Simulation summary

r2SCAN+rVV10 predicts that a S adatom on Cu(110) has a shortest adatom–Cu bond length at the saddle point of the hop with the lowest activation energy of 2.18 Å, a saddle-point height over the outermost atom of the clean surface, lowest-energy hopping path of 1.02 Å, a net Bader charge at the saddle point of the lowest-energy hopping path of -0.72 e and a magnitude of the adatom's Hirshfeld magnetic moment (spin only) at the easiest hop's transition state of 0.00 μB.